* orthorhombic Cs1 O6 Rb1 (Cmmm): MACE-MPA-0 (machine-learned potential) (remark: doubtful: it relaxed to a cell whose proportions differ from the given one's by over 8%) formation energy from the elements -0.9 eV atom⁻¹
* ZrSn2 (P6422): DFT-HSE06 (remark: doubtful: it includes the strain energy of another functional's geometry) formation energy from the elements -0.5 eV atom⁻¹
* RuPdSb (F-43m): DFT-r2SCAN formation energy from the elements -0.1 eV atom⁻¹
* hexagonal Au2 Ba1 Si1 (P6₃/mmc): PET-OMAD-S (machine-learned potential) formation energy from the elements -0.5 eV atom⁻¹